Computed values

| Formula | Space group | System | Functional | Result | experimental value |
|---|---|---|---|---|---|
| NaMgScI6 | P312 | - | DD-r²SCANH | computed minimum direct band gap 4.160 eV | - |
| ZnSiP2 | Pna21 | -0.75% uniaxial strain along [100] | r²SCANh | computed minimum direct band gap 2.203 eV; median optical transition energy 5.436 eV | unstrained ZnSiP2 (I-42d): smallest direct gap = 2.96 eV (298 K) |
| rubidium beryllium arsenide RbBe₄As₃ | P4/mmm | using the CsBe₄As₃ cell parameters | r2SCAN | computed minimum direct band gap 1.245 eV | - |
| Al₈N₂AsP₃Sb₂ | C2 | - | HSE06 | computed minimum direct band gap 1.547 eV; median optical transition energy 5.019 eV | - |